Simulation summary

With HSE06, we obtain for ordered Mg$_{0.5}$Zn$_{0.5}$La$_2$Ag (C2/m) a computed band gap of 0.00 eV.

Calculations on the (11-20) surface of FeCo$_5$Pd (R3m) (6.3 Å thick film) with r2SCAN yield a density of states within about 0.2 eV of the Fermi level of 0.820 states/eV per atom, a spin polarisation near the Fermi level of -67.47 % and a largest spin moment on one atom of 3.129 μB.

With HSE06, we obtain for the (110) surface of FeCoPdNi (P4mm) (5.4 Å film) (remark: doubtful: it includes the strain energy of another functional's geometry) a surface energy of 1.49 J/m2.

With HSE06, we obtain for the (010) surface of AgGaSTe (Cc) (4.2 Å film) a mean distance to the nearest neighbour of 2.428 Å, a distance between the film's outermost nuclei of 3.620 Å and a shortest distance between two atoms of 2.236 Å.